First-principles data

We ran r2SCAN+rVV10 on LuOCl (lutetium oxide chloride) [P4/nmm, No. 129] and found that its ρ_calc is 7.93 g cm⁻³, its energy relative to competing phases is 49 meV per atom and its atomisation energy per atom is 6.32 eV per atom.

When Cu2MgTiS4 [Pmn21] is calculated with r2SCAN, the ρ_calc is 3.46 g cm⁻³ and the atomisation energy per atom is 4.32 eV per atom.